O at an interstitial site in a-InGaZnO₄, charge -2, as an oxide ion, with O bonded to Zn at 1.89 Å, In at 2.07 Å, In at 2.20 Å, In at 2.33 Å / r²SCAN (remark: a learned potential made the glass) / highest harmonic vibrational frequency of the defect atoms (host fixed) 639 cm^-1 / net atomic charge of that O from Bader analysis -1.28 e
SiF₃O + SiF₃ dissociation channel of the isolated (SiF₃)₂O molecule, parent molecule: hexafluorodisiloxane / r2SCAN-D4//ωB97X-D3(BJ) (remark: not checked against measurements) / bond dissociation energy (BDE) at 0 K 6.16 eV
entrance-channel complex of the gas-phase Zn(C₂H₅)₂ + CH₃ → Zn(CH₃CH)(C₂H₅) + CH₄ abstraction, doublet spin state / ωB97X-D3(BJ) / length of the C–H bond that is cleaved in the reaction 1.11 Å / C-H Mayer bond order (bond broken by the reaction) 0.94 / d(C–H) for the bond formed by the reaction 3.42 Å / C–H Mayer BO (bond made in the reaction) 0.00
SiH₃Cl* → SiH₂Cl* + H* on Si-terminated C54-TiSi₂(111) with 10.3 Cl/nm² preadsorbed, surface cell area 1.36 nm² / rev-vdW-DF2 (remark: the layer has a lower arrangement that the search missed; the surface itself rearranges; counts from the reactant's rearranged layer; the top may be too high, as its layer is in a higher form than the reactant's; may include a further rebuilding of the surface) / Si-H bond length in the transition state (breaking bond) 1.95 Å / imaginary frequency of the transition state (magnitude, rigid slab) 433 cm^-1 / net Bader charge of the adsorbate at the transition state -0.09 e / ΔZPE‡ (forward) -0.08 eV